Computed values

r²SCAN+rVV10 predicts that anatase TiO2(101) with 1.7 HCl per nm² adsorbed on the clean surface (cell area 1.16 nm²) (remark: from a provisional projection) has a mean ICOHP for Cl-Ti pairs where the added Cl binds to 1 Ti of -4.13 eV and an ICOBI_avg (Cl–Ti) for added Cl with 1 Cl–Ti bonds of 0.85.
r²SCAN+rVV10 predicts that a rearranged form of bare C54-TiSi2(001), after adsorbing 5.1 Cl per nm² (1.57 nm² cell) (remark: a rebuilt layer, which a real surface needn't reach; from a provisional projection) has a mean ICOHP for Cl-Ti pairs where the added Cl binds to 1 Ti of -4.70 eV and an ICOBI_avg (Cl–Ti) for added Cl with 1 Cl–Ti bonds of 0.90.